formula, case, theory, remark, distance from the attacked B to the leaving C [Å], distance from the attacked B to the molecule's Br [Å], distance from the molecule's Br to the transferred H [Å], distance from the leaving C to the transferred H [Å]
"SiBCN glass (H atomic fraction 8%, model stoichiometry Si28B24N54C8H10)", "reaction B-C + HBr → B-Br + H-C of one molecule with one B-C bond, at one 1.57 Å bond picked as typical, with the attacked B bonded to 2 N and 1 C, and the leaving C to 2 B and 2 Si at angles of 108°, 113° and 114° to the bond, in the product", r2SCAN+rVV10, the glass is a bond-switching model, 2.82, 1.89, 2.60, 1.07